| Formula | Case | Method | Remark | Result |
|---|---|---|---|---|
| fcc Ir(111) / one sheet of graphene / fcc Ir(111) junction | listed from the bottom up, matched at 13:16:13 surface cells, strained by up to 0.2%, each crystal's close-packed rows turned from the last one's by 14° then 14°, the two leads aligned, taking the sheet's zigzag rows | r2SCAN+rVV10 | an idealized interface; a layer is distorted or partly rebuilt; a lower structure may exist | net Bader charge per area of the lower Ir 0.9 e/nm²; net Bader charge per area of the graphene -1.8 e/nm²; net Bader charge per area of the upper Ir 0.9 e/nm² |
| fcc Ir(111)/CsCl-type RhAl(110) interface | listed from the bottom up, matched at 15:8 surface cells, strained by up to 1.6%, close-packed rows parallel | r2SCAN | an idealized interface | net Bader charge per area of the lower Ir -5.8 e/nm²; net Bader charge per area of the upper RhAl 5.8 e/nm² |
| interface between fcc Ir(111) and C49-type ZrSi2(001) | listed from the bottom up, matched at 17:4 surface cells, strained by up to 1.6%, each crystal's close-packed rows turned from the last one's by 11° | r2SCAN | an idealized interface | net Bader charge per area of the lower Ir -8.9 e/nm²; net Bader charge per area of the upper ZrSi2 8.9 e/nm² |
| the fcc Ir(111) / about 15 Å of melt-quenched TiN / fcc Ir(111) junction | the lowest in energy of 3 small samples, listed from the bottom up, close-packed rows parallel, the two leads aligned | r2SCAN | a learned potential made the glass | net Bader charge per area of the lower Ir -6.2 e/nm²; net Bader charge per area of the TiN 10.5 e/nm²; net Bader charge per area of the upper Ir -4.3 e/nm² |